Mn2NaO6Sc [I-42m] by GGA-PBEsol (remark: not the ground state) → largest local spin magnetic moment μ_spin 2.603 μ_B
NaS2V [C2/m], +4.5% equibiaxial strain in (001) by GGA-PBE → largest local spin magnetic moment μ_spin 1.851 μ_B